DFT results

amorphous Si3N4 with 4.3 NH2 and 4.3 NH per 100 Å² of surface, reaction N-H* + B2H6 → N-B2H5* + H2, 1.16 nm² supercell, gas pressure 10 Pa | transition-state theory on r2SCAN+rVV10 (remark: this method missed its lab check on sticking probabilities; a higher saddle may lie on the way; its edge-sharing tetrahedra may be unusually reactive; one patch of a glass that a learned potential made; other bonds change too; the saddle may be that of another motion; the slab has a lower form; with estimated vibrations) | base-10 logarithm of the per-site net rate in s⁻¹ at 150 °C, assuming no competing reactions: -17.4 | base-10 logarithm of the per-site net rate in s⁻¹ at 250 °C, assuming no competing reactions: -13.8 | base-10 logarithm of the per-site net rate in s⁻¹ at 350 °C, assuming no competing reactions: -11.4 | base-10 logarithm of the per-site net rate in s⁻¹ at 450 °C, assuming no competing reactions: -9.6
bare Mo(110) slab, reaction [C2H5O]* + Ru(tmm)(CO)3 → [C2H5O]Ru(tmm)(CO)2* + CO (Ru(tmm)(CO)3 = tricarbonyl(trimethylenemethane)ruthenium) at a full inhibitor layer of ethanol (bound by EtOH → C2H5O* + ½ H2; 5.9 per nm²), less one molecule per cell,, 1.54 nm² supercell, gas pressure 10 Pa | transition-state theory on r2SCAN+rVV10 (remark: not checked against measurements; a lower path may exist; from a constrained structure, not a true saddle; the reference layer relaxed to a lower form; the top may be a constrained point on the way into the layer; with estimated vibrations) | base-10 logarithm of the per-site net rate in s⁻¹ at 150 °C, assuming no competing reactions: -7.7 | base-10 logarithm of the per-site net rate in s⁻¹ at 250 °C, assuming no competing reactions: -6.7 | base-10 logarithm of the per-site net rate in s⁻¹ at 350 °C, assuming no competing reactions: -5.9
a-HfO2 (6.7 OH/nm²), reaction O-[C4H12NSi]* + Ru(EtCp)2 → O-Ru(EtCp)* + [C4H12NSi]EtCp (Ru(EtCp)2 = bis(ethylcyclopentadienyl)ruthenium) at a full inhibitor layer of bis(dimethylamino)dimethylsilane (bound by SiMe2(NMe2)2 + H* → SiC4H12N* + C2H7N; 1.7 per nm²), 1.19 nm² supercell, gas pressure 10 Pa | transition-state theory on ωB97M-V//r2SCAN+rVV10 (remark: not checked against measurements; from a constrained structure, not a true saddle; one patch of a glass that a learned potential made; the final products' energy is unknown; with estimated vibrations) | base-10 logarithm of the per-site net rate in s⁻¹ at 150 °C, assuming no competing reactions: -57.8 | base-10 logarithm of the per-site net rate in s⁻¹ at 250 °C, assuming no competing reactions: -47.1 | base-10 logarithm of the per-site net rate in s⁻¹ at 350 °C, assuming no competing reactions: -39.8
bare Ru(0001) slab, reaction Ru(tmm)(CO)3 → Ru(tmm)(CO)2* + CO* (Ru(tmm)(CO)3 = tricarbonyl(trimethylenemethane)ruthenium) at a full inhibitor layer of (dimethylamino)trimethylsilane (bound by SiMe3(NMe2) → SiC5H14N* + ½ H2; 1.9 per nm²), less one molecule per cell,, 1.57 nm² supercell, gas pressure 10 Pa | transition-state theory on optB88-vdW//r2SCAN+rVV10 (remark: not checked against measurements; no saddle was found; the product can fall back, so it assumes a further step that takes 1 s; the products lie above the transition state; with estimated vibrations) | base-10 logarithm of the per-site net rate in s⁻¹ at 150 °C, assuming no competing reactions: -2.4 | base-10 logarithm of the per-site net rate in s⁻¹ at 250 °C, assuming no competing reactions: -1.9 | base-10 logarithm of the per-site net rate in s⁻¹ at 350 °C, assuming no competing reactions: -1.6
amorphous SiO2 with 4.1 OH per nm², reaction O-H* + Ru(chd)(CO)3 → O-Ru(CO)3(chd·H)* (Ru(chd)(CO)3 = tricarbonyl(1,3-cyclohexadiene)ruthenium) at a full inhibitor layer of acetic acid (bound by AcOH + OH* → C2H3O2* + H2O; 3.4 per nm²), 1.45 nm² cell, gas at 10 Pa | transition-state theory on HSE06-D3(BJ)//r2SCAN+rVV10 (remark: not checked against measurements; one patch of a glass that a learned potential made; the product can fall back, so it assumes a further step that takes 1 s; the slab has a lower form; with estimated vibrations) | base-10 logarithm of the per-site net rate in s⁻¹ at 150 °C, assuming no competing reactions: -33.8 | base-10 logarithm of the per-site net rate in s⁻¹ at 250 °C, assuming no competing reactions: -30.3 | base-10 logarithm of the per-site net rate in s⁻¹ at 350 °C, assuming no competing reactions: -27.9
a-Al2O3 (7.2 OH/nm²), reaction SiMe3Cl → SiC3H9* + Cl* (SiMe3Cl = chlorotrimethylsilane), 1.11 nm² supercell, gas pressure 10 Pa | transition-state theory on HSE06-D3(BJ)//r2SCAN+rVV10 (remark: r2SCAN+rVV10 missed its lab check on sticking probabilities; one patch of a glass that a learned potential made; the product can fall back, so it assumes a further step that takes 1 s; the slab has a lower form; with estimated vibrations) | base-10 logarithm of the per-site net rate in s⁻¹ at 150 °C, assuming no competing reactions: -3.6 | base-10 logarithm of the per-site net rate in s⁻¹ at 250 °C, assuming no competing reactions: -5.6 | base-10 logarithm of the per-site net rate in s⁻¹ at 350 °C, assuming no competing reactions: -7.0 | base-10 logarithm of the per-site net rate in s⁻¹ at 450 °C, assuming no competing reactions: -8.1
pristine (100) surface of TiN, reaction RuO4 → RuO3* + O* at a full inhibitor layer of acetylacetone (enol) (bound by Hacac → C5H7O2* + ½ H2; 3.4 per nm²), 1.78 nm² supercell, gas pressure 10 Pa | transition-state theory on r2SCAN+rVV10 (remark: not checked against measurements; each molecule is taken to wait as the bound ion; from a constrained structure, not a true saddle; its electronic state is in doubt; the adsorbed precursor is ionized, so this holds only at about one per cell; the rate leaves out the wait in a deeper state, so may be far too fast; the top may be a constrained point on the way into the layer; with estimated vibrations) | base-10 logarithm of the per-site net rate in s⁻¹ at 150 °C, assuming no competing reactions: 2.4 | base-10 logarithm of the per-site net rate in s⁻¹ at 250 °C, assuming no competing reactions: 4.0 | base-10 logarithm of the per-site net rate in s⁻¹ at 350 °C, assuming no competing reactions: 4.2